1. orthorhombic Ca8Rh3Ag2 (space group Cmmm): r2SCAN meta-GGA spectral width of the hyperbolic regime 0.00 eV, interband ε2 averaged over 800–2500 nm 37
2. orthorhombic La7Co2Zn2 (space group Cmmm): r2SCAN meta-GGA spectral width of the hyperbolic regime 0.00 eV, interband ε2 averaged over 800–2500 nm 37
3. rhombohedral YCu2Au4Al (space group R-3m): r2SCAN meta-GGA spectral width of the hyperbolic regime 0.00 eV, interband ε2 averaged over 800–2500 nm 48
4. CeFeH5 (space group Immm): r2SCAN meta-GGA spectral width of the hyperbolic regime 0.74 eV, interband ε2 averaged over 800–2500 nm 3.3
5. SrPd4In8 (space group I4/mmm): r2SCAN meta-GGA spectral width of the hyperbolic regime 0.00 eV, interband ε2 averaged over 800–2500 nm 45
6. BaRhAl6 (space group P4/mmm): r2SCAN meta-GGA spectral width of the hyperbolic regime 0.00 eV, interband ε2 averaged over 800–2500 nm 34
7. tetragonal Ca2Ni4ZnP3 (space group P-4m2): r2SCAN meta-GGA spectral width of the hyperbolic regime 0.00 eV, interband ε2 averaged over 800–2500 nm 26
8. Ca2Ir3Al9 (space group Cmcm): r2SCAN meta-GGA spectral width of the hyperbolic regime 0.00 eV, interband ε2 averaged over 800–2500 nm 30
9. tetragonal Sc2MgAu2Zn2Al (space group P-4m2): r2SCAN meta-GGA spectral width of the hyperbolic regime 0.00 eV, interband ε2 averaged over 800–2500 nm 33
10. YScAu (space group P-62m): r2SCAN meta-GGA spectral width of the hyperbolic regime 0.00 eV, interband ε2 averaged over 800–2500 nm 35
11. hexagonal Ti3MnCu2Al3 (space group P-62m): r2SCAN meta-GGA spectral width of the hyperbolic regime 0.00 eV, interband ε2 averaged over 800–2500 nm 31
12. monoclinic ZrTi2NbN4 (space group P2/m): r2SCAN meta-GGA spectral width of the hyperbolic regime 0.00 eV, interband ε2 averaged over 800–2500 nm 31
13. LiPd2AgH2 (space group Cmmm): r2SCAN meta-GGA spectral width of the hyperbolic regime 0.00 eV, interband ε2 averaged over 800–2500 nm 4.1
14. tetragonal Sr2MgIn8 (space group P4/mmm): r2SCAN meta-GGA spectral width of the hyperbolic regime 0.00 eV, interband ε2 averaged over 800–2500 nm 59
15. tetragonal LaIrPdGe2 (space group P4/nmm): r2SCAN meta-GGA spectral width of the hyperbolic regime 0.00 eV, interband ε2 averaged over 800–2500 nm 28
16. monoclinic PdAuGa2 (space group P2_1/m): r2SCAN meta-GGA spectral width of the hyperbolic regime 0.00 eV, interband ε2 averaged over 800–2500 nm 33